Relaxed structures from a DFT study of a free-standing 1.91 nm thick (100) film of OsSi (Pm-3m); 13 atomic layers, both faces Si-terminated

They can include metastable forms, forms that only their symmetry keeps from distorting, and reference structures, such as a clean host or a free molecule. Many lattices were held, and may come from another functional.

A bulk crystal (OsSi), relaxed in r2SCAN with the lattice free:
{"group": "Pm-3m", "cell": {"a": 2.94}, "sites": [["Os", "1a", 0, 0, 0], ["Si", "1b", 0.5, 0.5, 0.5]]}

A bulk crystal (OsSi), relaxed in PBEsol with the lattice free:
{"group": "Pm-3m", "cell": {"a": 2.938}, "sites": [["Os", "1a", 0, 0, 0], ["Si", "1b", 0.5, 0.5, 0.5]]}

A bulk crystal (OsSi), relaxed in RPBE with the lattice free:
{"group": "Pm-3m", "cell": {"a": 2.97}, "sites": [["Os", "1b", 0.5, 0.5, 0.5], ["Si", "1a", 0, 0, 0]]}

A film (6 Os and 7 Si atoms), relaxed in PBEsol:
13
Lattice="2.9396 0 0 0 2.9396 0 0 0 32.6" pbc="T T F"
Si 1.47 1.47 7.484
Os 0 0 8.965
Si 1.47 1.47 10.399
Os 0 0 11.897
Si 1.47 1.47 13.356
Os 0 0 14.832
Si 1.47 1.47 16.3
Os 0 0 17.768
Si 1.47 1.47 19.244
Os 0 0 20.703
Si 1.47 1.47 22.201
Os 0 0 23.635
Si 1.47 1.47 25.116

A film (6 Os and 7 Si atoms), relaxed in r2SCAN:
13
Lattice="2.9396 0 0 0 2.9396 0 0 0 32.6" pbc="T T F"
Si 1.47 1.47 7.479
Os 0 0 8.96
Si 1.47 1.47 10.401
Os 0 0 11.901
Si 1.47 1.47 13.357
Os 0 0 14.833
Si 1.47 1.47 16.3
Os 0 0 17.767
Si 1.47 1.47 19.243
Os 0 0 20.699
Si 1.47 1.47 22.199
Os 0 0 23.64
Si 1.47 1.47 25.121
